First-principles data

ScSbSe2Te [R3m] was studied in PBE+D3(BJ), where its effective mass of electrons equals 1.38 m₀.
AsSbI6 [R3] was studied in PBE+D3(BJ) (remark: doubtful), where its effective mass of electrons equals 0.53 m₀.